Formula; Symmetry; Case; Functional; Remark; Result; experimental value
Y2Sc3N5; C2/m; ε_biax = -0.75% in the (001) plane; MACE-MPA-0+D3(BJ) (machine-learned potential); -; "ΔE vs. the undeformed cell 1.924 meV per atom; average in-plane stress (σ_xx + σ_yy)/2 (tensile > 0) -3.298 GPa"; -
Sc2Te2ClI; P3m1; -; PET-OMAD-S+D3(BJ) (machine-learned potential); -; "Hill-averaged shear modulus G_H 18.46 GPa; polycrystalline Young's modulus (Hill) 46.03 GPa; stiffness matrix element C11 63.86 GPa; stiffness matrix element C12 14.16 GPa; stiffness matrix element C13 19.87 GPa; stiffness matrix element C33 41.02 GPa"; -
InGaAl2N4; Cm; -; PBEsol; -; volume 11.9 Å^3/atom; -
HgZn5S3Se3; P3m1; -; Stillinger-Weber (force field); -; bulk modulus B_0 76 GPa; -
zinc blende ZnS; -; -; TPSS; doubtful: it includes the strain energy of another functional's geometry; ΔE_f -0.79 eV atom⁻¹; formation enthalpy -206 kJ/mol (sphalerite, 298 K)
Ba2SrSn3O9; P4/mmm; -; HSEsol; -; calculated VBM–CBM gap 1.96 eV; -
Cu2GaAlO4; P2/m; -; LDA; doubtful; directionally averaged hole effective mass (harmonic mean) 1.016 m₀; -
Ba2SO; P4/mmm; -; PBE; doubtful: it includes the strain energy of another functional's geometry; ΔE_f -2.09 eV atom⁻¹; -
WMo2VS8; Pmm2; +1.5% biaxial strain in the (001) plane; PBE+D3(BJ); -; "unit-cell parameter a 3.196 Å; b-axis length 12.05 Å; c-axis length 5.439 Å; density ρ 5.417 g/cm³; average distance from each atom to its closest neighbor 2.377 Å; minimum first-shell coordination distance d_min of V 2.349 Å"; -
CsTiOSe; Pmm2; -; MACE-MPA-0 (machine-learned potential); doubtful: it relaxed to a cell whose proportions differ from the given one's by over 8%; volume 28.4 Å^3/atom; -
K2GdCdSb2; Pmc21; -; PBE+U; -; magnetic moment 1.28 μB per atom; -
ScTaO4; C2/c; -; MACE-MPA-0 (machine-learned potential); -; volume 11.4 Å^3/atom; -
Na5Cl4Br; I4/mmm; on the lattice of Ag5Cl4Br; PET-OMat-S (machine-learned potential); -; lowest q = 0 optical phonon frequency ν_opt (minus sign if imaginary) 44.59 cm^-1; -
Co3InN; Pm-3m; -; HSE06; -; calculated VBM–CBM gap 0.00 eV; -
HfZr3O8; Amm2; ε_biax = -0.75% in the (001) plane; PBE; -; "unit-cell parameter a 3.588 Å; b-axis length 7.172 Å; c-axis length 10.57 Å; density ρ 7.084 g/cm³; average distance from each atom to its closest neighbor 2.067 Å; minimum first-shell coordination distance d_min of Hf 2.057 Å"; -
CdSnO2; P4mm; at p = 1.5 GPa; HSE06@PBE; -; calculated minimum direct energy gap 1.421 eV; -